r²SCAN predicts that Ti6P2O in C2/m, monoclinic has an electronic density of states near the Fermi level (within about 0.4 eV) of 0.618 states/eV per atom. r²SCAN predicts that Bi on the Te site (Bi_Te) (site 1 of 2) in NbW3Se6Te2 in P3m1, trigonal (1 in 6) (remark: doubtful: the average over energy may be far from the value at the Fermi level itself, and can even change the other way) has an electronic density of states near the Fermi level (within about 0.4 eV) of 0.400 states/eV per atom.